| Compound | System | Theory | Remark | Length of the shortest oxygen–lanthanum bond [angstrom] | Maximum O–La bond length [angstrom] | d(O–W_ads) [angstrom] |
|---|---|---|---|---|---|---|
| hydroxylated (0001) surface of hexagonal La2O3 with 10.0 OH groups per nm² | surface O atom (bonded to 3 La, and to W of the adsorbate; 0.7 Å below the adsorbate-free surface's top heavy atom) beside the adsorbed product of the step O-H* + WF6 → O-WF5* + HF, adsorption density 0.83 nm⁻² | r²SCAN+rVV10 | one of several forms of this termination; the surface is metastable, as it has a lower form; the product may have lower forms | 2.58 | 2.79 | 1.84 |